First-principles data

1. Ta2VC3 (space group P-3m1), (10-10) face, 8.1-Å-thick slab: PBE near-Fermi-level density of states (DOS, window half-width ≈ 0.2 eV) 0.428 states/eV per atom
2. Fe5Co2Ni3 (space group P2/m), (110) face, 4.3-Å-thick slab: PBEsol near-Fermi-level density of states (DOS, window half-width ≈ 0.2 eV) 1.023 states/eV per atom, DOS spin polarization near EF -66.50 %, largest atomic spin magnetic moment 2.798 Bohr magnetons
3. AgAl (space group P-6m2): PBE near-Fermi-level density of states (DOS, window half-width ≈ 0.2 eV) 0.247 states/eV per atom, average vF 10.27 10⁵ m/s
4. ordered Ni2Ge0.5Si0.5, slab model of the (010) surface, about 10 Å thick, orientation given in the ordered crystal's axes, with titanium in place of the outermost germanium: PBE near-Fermi-level density of states (DOS, window half-width ≈ 0.2 eV) 0.658 states/eV per atom
5. NbMoS4 (space group Cm): PBE+D3(BJ) near-Fermi-level density of states (DOS, window half-width ≈ 0.2 eV) 0.491 states/eV per atom
6. SrCu2O3 (space group Cmmm), (100) surface, 5.9 Å film: r2SCAN near-Fermi-level density of states (DOS, window half-width ≈ 0.2 eV) 0.550 states/eV per atom
7. MnP-type CrP, (010) face, 7.5-Å-thick slab: PBE (remark: doubtful) near-Fermi-level density of states (DOS, window half-width ≈ 0.2 eV) 1.037 states/eV per atom
8. TiTaO4 (space group I-4m2), (100) face, 3.9-Å-thick slab: PBE near-Fermi-level density of states (DOS, window half-width ≈ 0.2 eV) 0.470 states/eV per atom, DOS spin polarization near EF 51.76 %, largest atomic spin magnetic moment 0.296 Bohr magnetons
9. Cu3Bi2 (space group P-3m1), sheet, 3 layers: WC (remark: doubtful) near-Fermi-level density of states (DOS, window half-width ≈ 0.2 eV) 0.412 states/eV per atom
10. β-tin Si (space group I41/amd), (110) face, 11.9-Å-thick slab: WC (remark: doubtful: the k-mesh, or the interpolation on it, may be too coarse) near-Fermi-level density of states (DOS, window half-width ≈ 0.2 eV) 0.428 states/eV per atom
11. TaVN2 (space group P-6m2), (11-20) face, 4.3-Å-thick slab: PBEsol near-Fermi-level density of states (DOS, window half-width ≈ 0.2 eV) 0.670 states/eV per atom, DOS spin polarization near EF 16.35 %
12. InBi (space group P4/nmm), (100) surface, 12.4 Å film: PBEsol (remark: doubtful) near-Fermi-level density of states (DOS, window half-width ≈ 0.2 eV) 0.569 states/eV per atom